orthorhombic CaTiO3 / G0W0 from r2SCAN / onset energy of fast impact ionization for holes (G0W0) 16.5 eV / G0W0 electron lifetime at 15 eV above the CBM 1.01 fs / calculated G0W0 quasiparticle gap used in the ionisation rate calculation 4.28 eV [experiment: band gap 3.4 eV (n-type)]